When rhombohedral Ti2AuC (space group #166) is calculated with DFT (r2SCAN), the Re(ε) at 633 nm is 1.9 and the ε″(633 nm) is 8.9.

We ran DFT (r2SCAN) on Ta2W3Mo4 (space group P-3m1) and found that its elastic constant C11 is 438 GPa, its elastic constant C12 is 182 GPa, its elastic constant C13 is 211 GPa, its elastic constant C33 is 397 GPa, its elastic constant C44 is 146 GPa and its elastic constant C14 is -22.4 GPa.

We ran DFT (r2SCAN) on 99Ru Mössbauer spectroscopy of monoclinic La4CoRu (space group #14) and found that its δ(Ru) relative to metallic Ru is 0.36 mm/s, its Ru quadrupole coupling constant is -0.29 mm/s, its principal EFG component V_zz at the Ru site is -3.76 ×10²¹ V/m² and its asymmetry parameter of the electric field gradient at Ru is 0.73.

When Sc2ZrTe4 (space group C2/m) is calculated with r2SCAN+rVV10, the Fermi-level DOS projected onto Sc 3d orbitals (per eV per Sc atom) is 0.34, the Fermi-level DOS projected onto Zr 4d orbitals (per eV per Zr atom) is 0.67, the Fermi-level DOS projected onto Te 5s orbitals (per eV per Te atom) is 0.001 and the Fermi-level DOS projected onto Te 5p orbitals (per eV per Te atom) is 0.046.

When Sr4Mg3 (space group I4/mmm) is calculated with DFT (r2SCAN), the ħω_p is 3.43 eV, the root-mean-square Fermi velocity is 4.63 ×10⁵ m/s, the ρ·λ is 21.2 ×10⁻¹⁶ Ω m², the lowest plasma frequency ω_p is 3.42 eV, the largest intraband plasma frequency is 3.44 eV and the figure of merit ρλ along the optimal transport axis is 19.7 ×10⁻¹⁶ Ω m².

We ran DFT (r2SCAN) on ScCo2P2 (space group I4/mmm) and found that its atomic volume is 12.7 Å³ per atom.

We ran DFT (r2SCAN) on triclinic Cs6U5O12(AsO4)4 (space group #2) and found that its formation energy is -2.54 eV/atom.

We ran hybrid DFT (HSE06) on 6H-rubidium magnesium hydride and found that its calculated VBM–CBM gap is 3.64 eV.

We ran DFT (r2SCAN) on orthorhombic Ca2Pt2Cu (space group #71) and found that its first-neighbor distance r(Pt–Cu) is 2.56 Å and its first-neighbor distance r(Ca–Pt) is 2.96 Å.

We ran DFT (r2SCAN) on cubic LiScPdIn (space group #216) and found that its atomic volume is 17.4 Å³ per atom.

When triclinic C36H26Br2N2O8 (space group #2) is calculated with r2SCAN+rVV10, the principal EFG component V_zz at the N site is 2.40 ×10²¹ V/m², the asymmetry parameter of the electric field gradient at N is 0.51, the size of the N NMR quadrupolar coupling C_Q is 1.19 MHz, the maximum nitrogen nuclear quadrupole resonance (NQR) frequency is 1.04 MHz, the principal EFG component V_zz at the Br site is 72.6 ×10²¹ V/m² and the asymmetry parameter of the electric field gradient at Br is 0.12.

When rhombohedral Na8OI3Br3 (space group #166) is calculated with r2SCAN+rVV10 shifted to the HSE06 gap, the direct absorption onset at α = 1 μm⁻¹ is 4.05 eV, the calculated absorption edge offset above E_g is 0.14 eV, the direct absorption onset at α = 10 μm⁻¹ is 5.50 eV, the direct absorption coefficient at 589 nm is 0.00 per μm and the ideal solar cell efficiency for a 0.5 μm thick absorber with direct absorption only is 0.0 %.